{"compound": "NbTlO4", "space_group": "P2/c", "method": "vdW-DF2", "CBM effective mass [m_e]": 0.89}
{"compound": "Ga4PAsSb2", "space_group": "Amm2", "method": "r²SCAN+rVV10", "CBM effective mass [m_e]": 0.04}
{"compound": "Zn2MgSeTe2", "space_group": "P3m1", "method": "DFT (r2SCAN)", "CBM effective mass [m_e]": 0.14}
{"compound": "urea (CH4N2O)", "space_group": "P-421m", "system": "at 4 GPa", "method": "TASK", "CBM effective mass [m_e]": 2.46}
{"compound": "LaTaO4", "space_group": "Pbca", "system": "+2.4% biaxial strain in the (001) plane", "method": "DFT-PBEsol", "CBM effective mass [m_e]": 0.71}
{"compound": "Al2Zn3S5Se", "space_group": "R3", "system": "+3% biaxial strain in the (0001) plane", "method": "DFT-PBEsol", "CBM effective mass [m_e]": 0.21}
{"compound": "Nb2SbO7F", "space_group": "Cmmm", "system": "+1.5% biaxial strain in the (001) plane", "method": "DFT-PBEsol", "CBM effective mass [m_e]": 0.30}
{"compound": "C6H8N2", "space_group": "P2_1/c", "method": "rVV10", "CBM effective mass [m_e]": 1.90}